First-principles data

* Ag3CuBr4 in R-3m, #166: GFN1-xTB (tight binding) (remark: doubtful) m_h* (harmonic average over directions) 3.022 m₀
* MgZnAl4O8 in F-43m, #216, +1.5% biaxial strain in (111), no Poisson relaxation: GGA-PBEsol m_h* (harmonic average over directions) 1.024 m₀, energy relative to the unstrained structure 5.840 meV per atom, half-trace of the in-plane stress tensor (compression negative) 6.834 GPa